DFT results

| Compound | Space group | Method | Hole mass (harmonic mean over directions) [m_e] |
|---|---|---|---|
| Ag5PS4Cl2 | Amm2 | LAK | 1.297 |